- Ni8B3C (P422): SevenNet-l3i5 (machine-learned potential) Voigt–Reuss–Hill shear modulus 74.44 GPa, VRH Young's modulus 203.5 GPa, single-crystal elastic constant C11 422.4 GPa, single-crystal elastic constant C12 243.5 GPa, single-crystal elastic constant C13 191.1 GPa, single-crystal elastic constant C33 280.6 GPa
- ordered Mg0.75Cd0.25O (P3m1): SevenNet-l3i5+D3(BJ) (machine-learned potential) Voigt–Reuss–Hill shear modulus 34.28 GPa, VRH Young's modulus 93.29 GPa, single-crystal elastic constant C11 156.8 GPa, single-crystal elastic constant C12 90.04 GPa, single-crystal elastic constant C13 79.79 GPa, single-crystal elastic constant C33 193.7 GPa
- Al2S2BrI (Pmm2): rVV10 Voigt–Reuss–Hill shear modulus 22.26 GPa, VRH Young's modulus 53.78 GPa, polycrystalline Poisson's ratio ν (Hill average) 0.208
- ordered AlAs0.5Sb0.5 (Pmm2): PET-MAD-S 1.6 (machine-learned potential) Voigt–Reuss–Hill shear modulus 33.29 GPa, VRH Young's modulus 83.78 GPa, polycrystalline Poisson's ratio ν (Hill average) 0.258, empirically estimated Vickers hardness 5.027 GPa, polycrystalline longitudinal elastic wave velocity vl 5.061 km/s, transverse elastic wave velocity in the polycrystal 2.889 km/s
- Mg2Zn2TeS3 (Cm): PBEsol Voigt–Reuss–Hill shear modulus 21.72 GPa, VRH Young's modulus 57.98 GPa, polycrystalline Poisson's ratio ν (Hill average) 0.335, polycrystalline longitudinal elastic wave velocity vl 4.901 km/s, transverse elastic wave velocity in the polycrystal 2.442 km/s
- CdTiSeO6 (P312): PET-OMAD-S+D3(BJ) (machine-learned potential) Voigt–Reuss–Hill shear modulus 51.93 GPa, VRH Young's modulus 138.0 GPa, single-crystal elastic constant C11 282.0 GPa, single-crystal elastic constant C12 148.5 GPa, single-crystal elastic constant C13 75.33 GPa, single-crystal elastic constant C33 147.1 GPa
- CoAg2Cu (P4/mmm): EAM (force field) Voigt–Reuss–Hill shear modulus 43.17 GPa, VRH Young's modulus 117.0 GPa, single-crystal elastic constant C11 206.4 GPa, single-crystal elastic constant C12 81.14 GPa, single-crystal elastic constant C13 120.3 GPa, single-crystal elastic constant C33 158.3 GPa
- Pt6Ag2B (Fm-3m): PET-MAD-S 1.6 (machine-learned potential) Voigt–Reuss–Hill shear modulus 43.85 GPa, VRH Young's modulus 121.9 GPa, single-crystal elastic constant C11 248.1 GPa, single-crystal elastic constant C12 153.9 GPa, single-crystal elastic constant C44 41.81 GPa, polycrystalline Poisson's ratio ν (Hill average) 0.390
- TiPSe (Immm): PET-OMat-S (machine-learned potential) Voigt–Reuss–Hill shear modulus 65.73 GPa, VRH Young's modulus 162.2 GPa, polycrystalline Poisson's ratio ν (Hill average) 0.233, polycrystalline longitudinal elastic wave velocity vl 6.034 km/s, transverse elastic wave velocity in the polycrystal 3.558 km/s, Debye temperature from elastic constants 458.1 K
- HgP2 (P63/mmc): rVV10 Voigt–Reuss–Hill shear modulus 15.39 GPa, VRH Young's modulus 39.64 GPa, single-crystal elastic constant C11 104.7 GPa, single-crystal elastic constant C12 24.26 GPa, single-crystal elastic constant C13 10.67 GPa
- La3YTeSe3At4 (Cm): PET-MAD-S 1.6+D3(BJ) (machine-learned potential) Voigt–Reuss–Hill shear modulus 4.25 GPa, VRH Young's modulus 11.87 GPa, ω_max(Γ) of the simulation cell 186.9 1/cm, polycrystalline Poisson's ratio ν (Hill average) 0.398
- Sn4S6TeSe (P3m1): MACE-MPA-0+D3(BJ) (machine-learned potential) Voigt–Reuss–Hill shear modulus 22.01 GPa, VRH Young's modulus 54.54 GPa, ω_max(Γ) of the simulation cell 299.8 1/cm, formation energy referenced to the P-3m1 phases of Sn2S3Se and Sn2S3Te 4.705 meV per atom, polycrystalline Poisson's ratio ν (Hill average) 0.239